Calculated properties

When BiFeO3 (R3c) is measured, the Néel temperature is 645 K (rhombohedrally distorted perovskite). HSE06 fit to orders, Monte Carlo gives α-BiFeO$_{3}$ (transition: Néel) a Néel point from a fit to magnetic orders with the HSE06 hybrid functional of 502 K.
HSE06 fit to orders, Monte Carlo gives CoB2O4 in C2/c (transition: Néel) a Néel point from a fit to magnetic orders with the HSE06 hybrid functional of 27 K.
HSE06 fit to orders, Monte Carlo gives Al1 O4 V2 in #141 (transition: Néel) a Néel point from a fit to magnetic orders with the HSE06 hybrid functional of 294 K.
HSE06 fit to orders, Monte Carlo gives O4 V3 in #109 (transition: Néel) a Néel point from a fit to magnetic orders with the HSE06 hybrid functional of 369 K.
HSE06 fit to orders, Monte Carlo gives Al1 B1 O4 V1 in #62 (transition: Néel) a Néel point from a fit to magnetic orders with the HSE06 hybrid functional of 51 K.
HSE06 fit to orders, Monte Carlo predicts that Mg6Mo2O9 in P-31m (transition: Néel) has a Néel point from a fit to magnetic orders with the HSE06 hybrid functional of 780 K.
HSE06 fit to orders, Monte Carlo gives Li2Fe2Ru2O9 in P3c1 (transition: Néel) a Néel point from a fit to magnetic orders with the HSE06 hybrid functional of 546 K.
HSE06 fit to orders, Monte Carlo gives Fe4 O7 Sr1 in #163 (couplings: orders-hse06, transition: Néel, kelvin: 300) (remark: classical, and 1040 K with the quantum factor) a Néel point from a fit to magnetic orders with the HSE06 hybrid functional of 745 K.